Simulation summary

| Crystal | Space group | Method | Result |
|---|---|---|---|
| CoCuSe4Sn | Imma, #74 | DFT (r2SCAN) | density 6.326 g/cm³; mean distance to the closest neighbouring atom 2.460 Å; cell parameter a 7.393 Å; b lattice parameter 7.509 Å; cell length c 10.54 Å; ⟨d⟩ from the Co site to its 6 NNs 2.455 Å |
| BeZnGe2As4 | I-42m | PET-MAD-S 1.6 (machine-learned potential) | C44 58.07 GPa; VRH Poisson's ratio 0.225; polycrystalline P-wave velocity 5.024 km s⁻¹; polycrystalline transverse sound velocity 2.994 km s⁻¹; θD from elastic constants 356.4 K |